Task: estimate the PET-MAD-S 1.6 (machine-learned potential) result for SnGe4Se4Te (R3m, No. 160) (remark: without LO-TO splitting).
Answer: highest zone-center phonon 213 cm⁻¹

Task: estimate the PET-MAD-S 1.6 (machine-learned potential) result for Ga2SeTe2 (Cc, No. 9) (remark: without LO-TO splitting).
Answer: highest zone-center phonon 267 cm⁻¹

Task: estimate the DFT (PBEsol) result for VMoF6 (R-3, No. 148) (remark: without LO-TO splitting).
Answer: highest zone-center phonon 502 cm⁻¹

Q: What does PET-OMAD-S (machine-learned potential) give for Ba2PdSn6 (P-3m1, No. 164) (remark: without LO-TO splitting)?
A: The highest zone-center phonon is 160 cm⁻¹.

Task: estimate the MACE-MPA-0 (machine-learned potential) result for PdAgZn2 (Fm-3m, No. 225) (remark: without LO-TO splitting).
Answer: highest zone-center phonon 151 cm⁻¹

Task: estimate the MACE-MPA-0 (machine-learned potential) result for HfAu2Al (P63/mmc, No. 194) (remark: without LO-TO splitting).
Answer: highest zone-center phonon 279 cm⁻¹

Q: What does DFT (PBEsol) give for Rh8Pd (I4/mmm, No. 139) (remark: without LO-TO splitting)?
A: The highest zone-center phonon is 234 cm⁻¹.

Q: What does PET-MAD-S 1.6 (machine-learned potential) give for Ta2Nb (P-3m1, No. 164) (remark: without LO-TO splitting)?
A: The highest zone-center phonon is 147 cm⁻¹.

Task: estimate the PET-OMat-S (machine-learned potential) result for Ti2TaCo3 (Imma) (remark: without LO-TO splitting).
Answer: highest zone-center phonon 299 cm⁻¹

Q: What does PET-OMat-S (machine-learned potential) give for ScAu3 (Pmmn, No. 59) (remark: without LO-TO splitting)?
A: The highest zone-center phonon is 202 cm⁻¹.

Q: What does MACE-MPA-0 (machine-learned potential) give for Nb2WMo8 (C2/m, No. 12) (remark: without LO-TO splitting)?
A: The highest zone-center phonon is 262 cm⁻¹.

Q: What does DFT (PBEsol) give for SrAg2Al2 (I4/mmm, No. 139) (remark: without LO-TO splitting)?
A: The highest zone-center phonon is 251 cm⁻¹.

Q: What does DFT (r2SCAN) give for Nb2CoNi3 (P63/mmc) (remark: doubtful; without LO-TO splitting)?
A: The highest zone-center phonon is 369 cm⁻¹.

Task: estimate the DFT (PBEsol) result for VNbO4 (C2/m, No. 12) (remark: without LO-TO splitting).
Answer: highest zone-center phonon 741 cm⁻¹

Q: What does DFT (PBEsol) give for Sc6S5 (C2/m, No. 12) (remark: without LO-TO splitting)?
A: The highest zone-center phonon is 379 cm⁻¹.

Task: estimate the DFT (PBEsol) result for AuZn2Ga (P4/mmm, No. 123) (remark: without LO-TO splitting).
Answer: highest zone-center phonon 218 cm⁻¹

Task: estimate the DFT (PBEsol) result for Sr2CuSi (R3m, No. 160) (remark: without LO-TO splitting).
Answer: highest zone-center phonon 283 cm⁻¹

Q: What does MACE-MPA-0 (machine-learned potential) give for Hf2Ga5 (P4/mbm, No. 127) (remark: without LO-TO splitting)?
A: The highest zone-center phonon is 165 cm⁻¹.

Task: estimate the rVV10 result for CoTeS (P3m1, No. 156) (remark: without LO-TO splitting).
Answer: highest zone-center phonon 285 cm⁻¹

Q: What does DFT (PBEsol) give for TiNbWAl (P4mm, No. 99) (remark: without LO-TO splitting)?
A: The highest zone-center phonon is 310 cm⁻¹.

Q: What does DFT (PBEsol) give for CsMgTlTe2 (C2/m, No. 12) (remark: without LO-TO splitting)?
A: The highest zone-center phonon is 260 cm⁻¹.

Task: estimate the SevenNet-0 (machine-learned potential) result for Ti3Co (Imm2, No. 44) (remark: doubtful: it relaxed to a cell whose proportions differ from the given one's by over 8%; without LO-TO splitting).
Answer: highest zone-center phonon 207 cm⁻¹

Task: estimate the PET-OMAD-S (machine-learned potential) result for HfRhAl (Pnma, No. 62) (remark: without LO-TO splitting).
Answer: highest zone-center phonon 336 cm⁻¹

Task: estimate the DFT (PBEsol) result for MoPtPdNi (P4mm, No. 99) (remark: without LO-TO splitting).
Answer: highest zone-center phonon 259 cm⁻¹